a-InGaZnO4 cooled at a rate of 270 × 10¹² K/s, O atom (bonded to 2 In, 1 Ga and 1 Zn at 2.04 to 2.16 Å), defect-free, quenched sample 1 by LAK on r2SCAN geometries (remark: such values missed their lab check; a learned potential made the glass) → quadrupole coupling C_Q of ¹⁷O -1.76 MHz